DFT results

- WPd6Ga in P4/mmm: r2SCAN formation energy -0.24 eV atom⁻¹
- LiCu3 in Pm-3m: LDA formation energy -0.01 eV atom⁻¹
- Cr4MoN3 in P63/mmc: mBEEF formation energy -0.37 eV atom⁻¹
- MgSbSe3 in R-3: rev-vdW-DF2 formation energy -0.48 eV atom⁻¹
- C20H28Cl2O4 in P21/c: PBEsol+D3(BJ) (remark: doubtful: it includes the strain energy of another functional's geometry) formation energy -0.26 eV atom⁻¹
- Ga7PAs6 in R3m: MACE-MPA-0 (machine-learned potential) formation energy -0.36 eV atom⁻¹
- W4S7Te in P3m1: LDA (remark: doubtful: it includes the strain energy of another functional's geometry) formation energy -0.84 eV atom⁻¹
- LuInCu2Te4 in P2/m: PBEsol formation energy -0.42 eV atom⁻¹
- MgHf3Pt2 in P4/mmm: optB88-vdW formation energy -0.63 eV atom⁻¹
- AgAu2In in Cmc21: r2SCAN formation energy -0.09 eV atom⁻¹
- HfAuCuIn in F-43m: LDA formation energy -0.31 eV atom⁻¹
- Mg4RhHg2Ag in R-3m: HSE06 (remark: doubtful: it includes the strain energy of another functional's geometry) formation energy -0.34 eV atom⁻¹